compound	symmetry	functional	remark	result
Sn2Cd2Sb3N	C2, #5	r2SCAN meta-GGA	-	bulk modulus 53 GPa
cubic MgAl2O4 (110) deposited on cubic GeTe (110), fit 2	-	r2SCAN+rVV10 with HSE06 band edges	-	valence offset (film less substrate) -3.90 eV; conduction offset (film less substrate) 3.09 eV
single-layer phosphorene on a Zr (0001) electrode	-	r2SCAN+rVV10 with HSE06 band edges	the sheet didn't stay whole; this method failed a lab check: a barrier's change between two contacts, against spectra	electron barrier 0.849 eV; hole barrier 0.668 eV
orthorhombic Y4C5 (010)/cubic InP (110) interface	-	r2SCAN+rVV10 with HSE06 band edges	this method failed a lab check: a barrier's change between two metals on one substrate	electron barrier 0.306 eV; hole barrier 1.08 eV
orthorhombic Bi2GeO5 (100) covered by cubic Ni3Ge (100)	-	r2SCAN+rVV10	this method failed a lab check: work of separation	work of separation 2.18 J/m²
cubic ZnSe (110) covered by α-CaF2 (110)	-	r2SCAN+rVV10	-	work of separation 0.720 J/m²; shortest distance across 2.05 Å; interface dipole -1.99 eV
vacancy-ordered double perovskite Cs2ZrCl6 (100) covered by HfO2 (001) (Pbca), fit 2	-	r2SCAN+rVV10	-	work of separation 0.190 J/m²; shortest distance across 3.07 Å; interface dipole 0.510 eV
P21/m ZrSe3(001) on P-4m2 AlInP2(001) [zincblende (100)]	-	r2SCAN+rVV10	-	work of separation 0.307 J/m²; shortest distance across 2.70 Å; interface dipole 0.262 eV
1L-ZrSe3/1L-MoO3	-	HSE06 with r2SCAN's spin-orbit shift	unreliable, as it has next to no gap	calculated lower sheet's gap 3.04 eV; calculated upper sheet's gap 1.22 eV
rock-salt NbN (100)/SiC (110) (F-43m) interface, fit 2	-	r2SCAN+rVV10 with HSE06 band edges	this method failed a lab check: a barrier's change between two metals on one substrate	electron barrier 0.714 eV; hole barrier 1.51 eV
ZrO2 (−111) (baddeleyite type)–TiAl (101) interface	-	r2SCAN+rVV10	-	spacing 1.23 Å
single-layer ZrS2 on a Ti2CCl2 electrode	-	r2SCAN+rVV10 with HSE06 band edges	this method failed a lab check: a barrier's change between two contacts, against spectra	electron barrier 0.254 eV; hole barrier 1.73 eV